At the DFT (LDA) level, Ti2Zr2Se7Te (space group Pm) (remark: doubtful: it includes the strain energy of another functional's geometry) shows an E_f of -1.16 eV per atom.

At the DFT-r2SCAN level, a (11-20) slab of hafnium zirconium sulfide (HfZr2S6) (space group P-3m1) (7.0 Å slab) shows an average nearest-neighbour interatomic distance of 2.465 angstrom, a geometric slab thickness excluding atomic radii of 6.670 angstrom and a minimum nearest-neighbour distance of 2.422 angstrom.

At the TM level, a (111) slab of copper phosphide (Cu2P) (space group Fm-3m) (9.4 Å slab) shows a work function Φ of 4.58 eV.

At the HLE17 level, MgHgPbSiP4 (space group I-4) shows a reciprocal of the direction-averaged inverse hole effective mass of 0.325 mₑ.

According to HISS+SOC, the (11-20) surface of Ca2AsI (space group R-3m) (10.8 Å film) has an IP of 4.27 eV.

At the DFT-HSE06 level, a (110) slab of scandium tungsten carbide (Sc2W2C3) (space group C2/m) (9.1 Å slab) shows a mean density of states in a window of roughly ±0.2 eV centred on EF of 0.436 states/eV per atom.

At the DFT-r2SCAN level, In5AsSb4(11-20) surface (space group R-3m) (4.2 Å slab) shows a mean density of states in a window of roughly ±0.2 eV centred on EF of 0.247 states/eV per atom.

At the SG4 level, a (100) slab of lanthanum ruthenium germanide (LaRuGe3) (space group I4mm) (4.4 Å slab) (remark: doubtful: it includes the strain energy of another functional's geometry) shows a surface formation energy of 1.35 J m⁻².

According to DFT-HSE06, Ga substituting for Si (next to 2 Ge and 2 Si) in Si2GeSn (space group I212121) (1 in 16) has a theoretical largest gap near EF of 0.691 eV and a theoretical gap between the highest occupied and lowest unoccupied levels of 0.000 eV.

At the PET-OMat-S (machine-learned potential) level, ZrTiNi4Al2 intermetallic (space group P4/mmm) shows a mean atomic volume of 13.5 Å^3/atom.

At the DFT-HSE06 level, a substitutional B impurity at the N site (site 2 of 2) in Ti7C3N4 (space group R-3m) (doped with 8.33% boron) shows a mean density of states in a window of roughly ±0.4 eV centred on EF of 0.232 states/eV per atom.

At the DFT-PBEsol level, Au2SbTe (space group R-3m) shows a mean atomic volume of 22.9 Å^3/atom.